Calculated properties

r2SCAN+rVV10 run on vacancy-compensated Be-doped Hf0.5Zr0.5O2 (monoclinic, P21/c) with 3.12% Be on cation sites and 1.56% vacancies on O sites, clamped to the polar phase's (111) plane at -2% biaxial strain, in its own lowest orientation, one quasi-random Zr16Hf15BeO63 cell (remark: the monoclinic phase is strongly distorted) finished: ECN(Be) = 3.0, mean interatomic distance from Be to its bonded neighbors = 1.575 Å, ECN(Hf) = 6.3, mean interatomic distance from Hf to its bonded neighbors = 2.112 Å, ECN(Zr) = 6.3, mean interatomic distance from Zr to its bonded neighbors = 2.125 Å
r2SCAN+rVV10 run on TiO2 rutile with mixed substitutional and interstitial Be doping (1 Ti-site Be and 1 Be_i per 16 f.u.), lowest arrangement found, stress-free, space group C2/m (remark: not checked against measurements; the rutile cell is partly reconstructed; the rutile cell can't hold a distortion that may lower it) finished: effective co-ordination number of beryllium = 3.8, maximum O displacement from the ideal position = 0.27 Å
r2SCAN+rVV10 run on centrosymmetric orthorhombic (Pbcn) HfO2 with Be dopants on 6.25% of the metal sites and dopant-compensating vacancies on 3.12% of the O sites, stress-free, one quasi-random Hf30Be2O62 cell finished: ECN(Be) = 3.0, mean interatomic distance from Be to its bonded neighbors = 1.564 Å, ECN(Hf) = 5.7, mean interatomic distance from Hf to its bonded neighbors = 2.076 Å, ECN(O) = 2.7, mean interatomic distance from O to its bonded neighbors = 2.028 Å
r2SCAN+rVV10 run on beryllium-doped TiO2 anatase (1 Be in place of titanium and 1 vacant oxygen site in 12 formula units), lowest arrangement found, stress-free, space group Cm (remark: not checked against measurements) finished: effective co-ordination number of beryllium = 4, maximum Be displacement from the ideal position = 0.59 Å, maximum O displacement from the ideal position = 0.54 Å
r2SCAN+rVV10 run on rocksalt-structured MgO/BeO superlattice with (110) interfaces, 2 and 1 cation planes in turn, stress-free, space group P21/m (remark: not checked against measurements) finished: effective co-ordination number of beryllium = 3, maximum Be displacement from the ideal position = 0.90 Å, maximum O displacement from the ideal position = 0.31 Å
r2SCAN+rVV10 run on Be-doped rutile TiO2 with 1 Be replacing Ti and 1 O vacancy per 16 formula units, lowest arrangement found, stress-free, space group P1 (remark: not checked against measurements; the rutile cell is partly reconstructed; the rutile cell can't hold a distortion that may lower it) finished: effective co-ordination number of beryllium = 3.7, maximum Be displacement from the ideal position = 1.50 Å, maximum O displacement from the ideal position = 0.28 Å
r2SCAN+rVV10 run on rocksalt-structured MgO/BeO superlattice with (111) interfaces, 1 and 1 cation planes in turn, stress-free, space group R32 (remark: not checked against measurements; the rock-salt cell is probably only metastable; the structure is a saddle, not a minimum) finished: effective co-ordination number of beryllium = 3.7, maximum Be displacement from the ideal position = 0.41 Å, maximum O displacement from the ideal position = 0.17 Å
r2SCAN+rVV10 run on t-phase Hf0.5Zr0.5O2 (P42/nmc) with 9.38% Be (cation-site basis) and 4.69% compensating O vacancies (O-site basis), stress-free, one quasi-random Zr15Hf14Be3O61 cell finished: ECN(Be) = 3.5, mean interatomic distance from Be to its bonded neighbors = 1.624 Å, ECN(Hf) = 6.5, mean interatomic distance from Hf to its bonded neighbors = 2.126 Å, ECN(Zr) = 6.5, mean interatomic distance from Zr to its bonded neighbors = 2.139 Å
r2SCAN+rVV10 run on rock-salt MgO with 1 Be for Mg in 16 formula units, (111) film clamped to the lattice of TiN, space group Cm (remark: not checked against measurements) finished: effective co-ordination number of beryllium = 3, maximum Be displacement from the ideal position = 0.65 Å, maximum O displacement from the ideal position = 0.15 Å
r2SCAN+rVV10 run on t-phase HfO2 (P42/nmc) with 3.12% Be (cation-site basis) and 1.56% compensating O vacancies (O-site basis), stress-free, one quasi-random Hf31BeO63 cell (remark: the tetragonal cell is distorted, and is tetragonal only on average) finished: ECN(Be) = 3.8, mean interatomic distance from Be to its bonded neighbors = 1.660 Å, ECN(Hf) = 6.5, mean interatomic distance from Hf to its bonded neighbors = 2.127 Å, ECN(O) = 3.2, mean interatomic distance from O to its bonded neighbors = 2.103 Å
r2SCAN+rVV10 run on BeO in the wurtzite structure, stress-free finished: ECN(Be) = 4.0, mean interatomic distance from Be to its bonded neighbors = 1.642 Å, ECN(O) = 4.0, mean interatomic distance from O to its bonded neighbors = 1.642 Å